Computed values

According to r²SCAN, Y2RhB6 (space group Pbam) has an interband part of Im ε(ω) at a photon energy of 3 eV of 14 and an interband part of Im ε(ω) at a photon energy of 5 eV of 8.4.

According to r²SCAN, Au4InAl (space group C2/m) has an interband part of Im ε(ω) at a photon energy of 0.5 eV of 51, an interband part of Im ε(ω) at a photon energy of 0.75 eV of 47, an interband part of Im ε(ω) at a photon energy of 1 eV of 42, an interband part of Im ε(ω) at a photon energy of 1.25 eV of 30, an interband part of Im ε(ω) at a photon energy of 1.5 eV of 21 and an interband part of Im ε(ω) at a photon energy of 2 eV of 12.

According to r²SCAN, CaGa6Al2 (space group Immm) has an interband part of Im ε(ω) at a photon energy of 0.5 eV of 52, an interband part of Im ε(ω) at a photon energy of 0.75 eV of 51, an interband part of Im ε(ω) at a photon energy of 1 eV of 58, an interband part of Im ε(ω) at a photon energy of 1.25 eV of 50, an interband part of Im ε(ω) at a photon energy of 1.5 eV of 46 and an interband part of Im ε(ω) at a photon energy of 2 eV of 40.

At the r²SCAN level, SrPb2PtO6 (space group P21/c) shows an interband part of Im ε(ω) at a photon energy of 3 eV of 4.2 and an interband part of Im ε(ω) at a photon energy of 5 eV of 5.7.

At the r²SCAN level, YNi4As (space group Cmmm) shows an interband part of Im ε(ω) at a photon energy of 0.5 eV of 94, an interband part of Im ε(ω) at a photon energy of 0.75 eV of 59, an interband part of Im ε(ω) at a photon energy of 1 eV of 41, an interband part of Im ε(ω) at a photon energy of 1.25 eV of 28, an interband part of Im ε(ω) at a photon energy of 1.5 eV of 19 and an interband part of Im ε(ω) at a photon energy of 2 eV of 13.

According to r²SCAN, Hf8RhCu3 (space group P4/mmm) has an interband part of Im ε(ω) at a photon energy of 0.5 eV of 63, an interband part of Im ε(ω) at a photon energy of 0.75 eV of 46, an interband part of Im ε(ω) at a photon energy of 1 eV of 38, an interband part of Im ε(ω) at a photon energy of 1.25 eV of 32, an interband part of Im ε(ω) at a photon energy of 1.5 eV of 24 and an interband part of Im ε(ω) at a photon energy of 2 eV of 20.

At the r2SCAN+rVV10 level, Y3ZrBi5 (space group P63/mcm) shows an interband part of Im ε(ω) at a photon energy of 0.5 eV of 18, an interband part of Im ε(ω) at a photon energy of 0.75 eV of 34, an interband part of Im ε(ω) at a photon energy of 1 eV of 30, an interband part of Im ε(ω) at a photon energy of 1.25 eV of 26, an interband part of Im ε(ω) at a photon energy of 1.5 eV of 28 and an interband part of Im ε(ω) at a photon energy of 2 eV of 27.

At the r²SCAN level, Y2Mg3Ag2 (space group C2/m) shows an interband part of Im ε(ω) at a photon energy of 0.5 eV of 101, an interband part of Im ε(ω) at a photon energy of 0.75 eV of 58, an interband part of Im ε(ω) at a photon energy of 1 eV of 31, an interband part of Im ε(ω) at a photon energy of 1.25 eV of 19, an interband part of Im ε(ω) at a photon energy of 1.5 eV of 13 and an interband part of Im ε(ω) at a photon energy of 2 eV of 11.